DFT results

| compound | system | theory | remark | result |
|---|---|---|---|---|
| ZnO (P63mc) with I on 1.39% of the O sites (5.9×10²⁰ cm⁻³) | periodic array of neutral dopants, at the undoped r2SCAN lattice, no spin-orbit coupling | LAK on r2SCAN geometries | the same calculation in HSE06 missed its lab check | optical effective mass for E ∥ c (pure host, rigid bands, equal electron count) 0.389 m_e; basal-plane (⊥ c) electron conductivity mass of the pristine host under equivalent rigid-band n-type doping 0.403 m_e |
| InAlP2 (P-4m2) with Si on 3.12% of the In sites (3.4×10²⁰ cm⁻³) | ordered alloy, periodic array of neutral dopants, at the undoped r2SCAN lattice, no spin-orbit coupling | r2SCAN | the same calculation in HSE06 missed its lab check | optical effective mass for E ∥ c (pure host, rigid bands, equal electron count) 0.318 m_e; basal-plane (⊥ c) electron conductivity mass of the pristine host under equivalent rigid-band n-type doping 0.517 m_e |
| Si3Ge:B (P-4m2, [B] = 3.8×10²⁰ cm⁻³, 1.04% of Si sites) | ordered alloy, neutral-dopant supercell, site adjacent to 4 Si atoms, cell held at the pristine r2SCAN lattice, -42m point symmetry at the site, spin-orbit coupling omitted | LAK on r2SCAN geometries | the same calculation in HSE06 missed its lab check; another form is close in energy, and other methods may prefer it | optical effective mass along c of the undoped host in the rigid-band approximation at the same hole concentration 0.338 m_e; rigid-band in-plane (⊥ c) optical effective mass of the undoped host at the same hole density 0.341 m_e |
| α-Ga2O3:Si (R-3c) with Si_Ga on 6.25% of Ga sites, 2.6×10²¹ cm⁻³ | periodic neutral impurities, r2SCAN lattice of the undoped host, spin-orbit coupling neglected | TASK on r2SCAN geometries | the same calculation in HSE06 missed its lab check | optical effective mass for E ∥ c (pure host, rigid bands, equal electron count) 0.567 m_e; basal-plane (⊥ c) electron conductivity mass of the pristine host under equivalent rigid-band n-type doping 0.526 m_e |
| rutile GeO2 (P42/mnm) with Sb on 4.17% of the Ge sites (1.5×10²¹ cm⁻³) | periodic array of neutral dopants, at the undoped r2SCAN lattice, no spin-orbit coupling | HSE06 on r2SCAN geometries | this method missed its lab check | optical effective mass for E ∥ c (pure host, rigid bands, equal electron count) 0.408 m_e; basal-plane (⊥ c) electron conductivity mass of the pristine host under equivalent rigid-band n-type doping 0.510 m_e |